Simulation summary

Crystal	Symmetry	Case	Theory	Remark	Result
hydroxylated hexagonal La2O3(0001) (10.0 OH nm⁻²)	-	reaction OH* + AcOH → OAc* + H2O (surface group's replacement), 1.20 nm² simulation cell	ωB97M-V//r²SCAN+rVV10	not checked against measurements	reaction energy at the most stable site found, from separated reactants to separated products -1.00 eV
amorphous SiO2 with 1.4 free OH per nm²	-	recoil ejection of Si from the surface, kick along the outward normal to the Si atom, which has 4 Si-O bonds to the surface and lies 1.27 Å below the highest atom, 1.45 nm² cell at 0 K, one trajectory after a recoil of 23.43 eV	r²SCAN molecular dynamics	a learned potential made the glass	instantaneous Ek of Si in the surface-normal direction at 43.38 fs 2.79 eV; instantaneous Ek of Si in the surface-normal direction at 55.38 fs 1.84 eV; instantaneous Ek of Si in the surface-normal direction at 71.88 fs 1.31 eV; instantaneous Ek of Si in the surface-normal direction at 88.38 fs 1.10 eV
rutile GeO2	P42/mnm, tetragonal	N–vacancy defect pair (NO–VO), charge +4, C1 but nearly Cs symmetry, local vibrational mode: the highest of 2, mainly a stretch of O-N	HSE06 at r²SCAN's lattice	its lab check passed, but had no case like this	mode frequency (harmonic) 1365 cm⁻¹
aminated m-HfO2(001) (3.8 μ-NH2 nm⁻², 3.8 μ-OH nm⁻²)	-	surface Hf atom (bonded to 5 O and N, and to F of the adsorbate; 1.1 Å below the adsorbate-free surface's top heavy atom; Hf-O 2.08 to 2.32 Å, Hf-N 2.23 Å, Hf-adsorbate F 1.97 Å) beside reacted ClF3 (split into ClF (with no bond to the surface) and 2 × F (on Hf)), surface concentration Γ = 0.95 nm⁻²	HSE06 ΔSCF on r²SCAN+rVV10 geometries	its lab check passed, but had no case like this; the surface is metastable, as it has a lower form; other products may be lower; less sure for a transition metal in a compound	Hf 4f7/2 relative binding energy (substrate line set to zero) 0.33 eV